First-principles data

trigonal Zr3S4Te2 [P3m1], point defect V_Zr^× (site 2 of 3), 36-atom cell, from the pure elements by TM (remark: doubtful: it includes the strain energy of another functional's geometry) → formation energy E_f 4.86 eV
monoclinic RbAuSeS2 [C2/c], (100) surface plane, 9.1 Å film by DFT-r2SCAN (remark: doubtful: the cells may differ in a second way, such as a distortion that only some of them made, so their differences needn't come from the stated change) → conduction band minimum below the vacuum level 3.20 eV
orthorhombic BaTeS3 [Pnma] by DFT-HSE06 → theoretical largest energy gap near the Fermi level 2.772 eV, theoretical HOMO-LUMO gap 2.772 eV
rhombohedral Hf4Zr2C5 [R-3m], point defect Nb_Hf (site 1 of 2), 1 in 12 by PET-OMAD-S (machine-learned potential) → substitution energy 0.01 eV
K2N2Cl [C2/m], (010) surface, 12.6 Å film by DFT-HSE06 → average DOS within approximately ±0.2 eV of the Fermi level 0.360 states/eV per atom
SrAgCu2Sb2 [P-3m1], In substituting for Sb, 1 in 8 by vdW-DF3-opt1 → average DOS within approximately ±0.4 eV of the Fermi level 0.360 states/eV per atom
tetragonal Sr4Zn [I4/mmm] by PET-OMat-S (machine-learned potential) → shear modulus (VRH average) 9.04 GPa, polycrystalline Young's modulus (Hill) 22.40 GPa, Voigt-Reuss-Hill Poisson ratio ν_VRH 0.239, v_L (polycrystal) 2.914 km s⁻¹, v_t (polycrystal) 1.706 km s⁻¹, Θ_D (elastic) 158.9 K
orthorhombic Ni2InTe [Pbcm] by DFT-PBEsol → average DOS within approximately ±0.4 eV of the Fermi level 0.569 states/eV per atom
Mg3Si2 [P43212] by DFT-PBEsol (remark: without LO-TO splitting) → highest-frequency Γ mode without LO–TO splitting 378 cm-1
monoclinic PdSnTe4 [P2/m], point defect Sn_i^×, 24-atom cell by DFT-r2SCAN → average DOS within approximately ±0.4 eV of the Fermi level 0.452 states/eV per atom
Zr2Pt2GaSb [Fdd2], Bi substituting for Sb, 1 in 4 by DFT-r2SCAN → a-axis lattice constant 8.921 Å, unit-cell parameter b 8.926 Å, lattice constant c 12.59 Å, avg. dopant–NN distance (4 neighbors) 2.798 Å, volumetric strain based on volume per atom 0.753 %
Hf3MoC3N [Amm2] by DFT-r2SCAN → average volume per atom 11.7 Å^3/atom